First-principles data

- Ba2 O6 Sn1 Ti1 (P4/mmm, tetragonal), -0.5% uniaxial strain along [100]: DFT-PBE theoretical direct band gap 1.581 eV
- Na3 Nb1 O8 (I-42m, tetragonal), +2% biaxial strain in the (001) plane: HSE06@PBE theoretical direct band gap 5.075 eV